Computed values

formula, symmetry, system, method, remark, E_surf [J m⁻²]
TiPdP(001), No. 62, 3.6 Å film, DFT-r2SCAN, doubtful: it includes the strain energy of another functional's geometry, 1.81
Cs2AgCl(001), No. 63, 19.5 Å film, BEEF-vdW, doubtful: it includes the strain energy of another functional's geometry, 0.18
VSn2(101), No. 140, 10.3 Å film, HSE12s, doubtful: it includes the strain energy of another functional's geometry, 0.98
Zr5Al3, I4/mcm, "(101) surface, 12.0 Å film", DFT-HSE06, doubtful: it includes the strain energy of another functional's geometry, 1.77
Mg8Ga(001), No. 139, 8.8 Å film, WC, doubtful: it includes the strain energy of another functional's geometry, 0.86
EuTiO3Cl(100), No. 12, 9.3 Å film, DFT-PBEsol, -, 0.94
InAlAsSb, R3m, "(11-20) surface, 4.3 Å film", DFT-HSE06, -, 0.42
Ba2MgO3(001), No. 15, 18.7 Å film, WC, doubtful: it includes the strain energy of another functional's geometry, 0.88
BaBF5, Pmn21, "(100) surface, 9.9 Å film", DFT-PBEsol, -, 0.30
LaRhGa(11-20), No. 194, 4.4 Å film, PET-OMAD-S (machine-learned potential), -, 1.00
CuNiSbS3, P212121, "(010) surface, 11.1 Å film", DFT-HSE06, -, 0.62
SrMgSe2(11-20), No. 166, 10.3 Å film, DFT (LDA), doubtful: it includes the strain energy of another functional's geometry, 0.81
NiCuAl4(10-10), No. 164, 9.8 Å film, DFT-r2SCAN, -, 1.21
Ca3Ag2F8(100), No. 10, 6.7 Å film, DFT (LDA), doubtful: it includes the strain energy of another functional's geometry, 0.36
RaCd2P2(11-20), No. 164, 6.6 Å film, PET-MAD-S 1.6 (machine-learned potential), -, 0.64
Ni2GaGe2(100), No. 59, 8.0 Å film, DFT-PBEsol, -, 0.97
LaZrPd2Sb2(11-20), No. 164, 9.1 Å film, HSE12, doubtful: it includes the strain energy of another functional's geometry, 1.16
LaCuNiGe2(100), No. 129, 4.2 Å film, DFT-r2SCAN, -, 1.23
ordered Ga0.75Al0.25As(11-20), No. 156, 8.0 Å film, DFT-r2SCAN, -, 0.66
YSc2CuAl3Ge2(010), No. 38, 11.8 Å film, DFT-r2SCAN, -, 1.22
Mg3MoN4(001), No. 12, 12.1 Å film, HISS, doubtful: it includes the strain energy of another functional's geometry, 1.11
V3Co7(100), No. 12, 6.2 Å film, MACE-MPA-0 (machine-learned potential), -, 2.68
ScSeS(100), No. 2, 14.9 Å film, HSE12, doubtful: it includes the strain energy of another functional's geometry, 0.68
AlB2-type ScZn2(11-20), -, 4.3 Å film, r²SCAN+rVV10, -, 1.69
Cu2P(101), No. 129, 12.2 Å film, DFT-PBEsol, -, 0.76
U3Si, I4/mcm, "(101) surface, 7.3 Å film", MS-B86bl, doubtful: it includes the strain energy of another functional's geometry, 1.89
Ti2Pd2AlSb(110), No. 122, 6.4 Å film, MACE-MPA-0 (machine-learned potential), -, 1.22
YCuP(11-20), No. 187, 7.8 Å film, PET-OMat-S (machine-learned potential), -, 1.43
Ag2AlTe3(010), No. 9, 6.6 Å film, DFT-PBEsol, -, 0.37
CoSi(001), No. 14, 9.0 Å film, DFT-HSE06, doubtful: it includes the strain energy of another functional's geometry, 2.05
Zn2Ge3O8(100), No. 12, 9.6 Å film, DFT (LDA), doubtful: it includes the strain energy of another functional's geometry, 0.63
Ta2MoCo(110), No. 123, 6.7 Å film, SG4, doubtful: it includes the strain energy of another functional's geometry, 2.84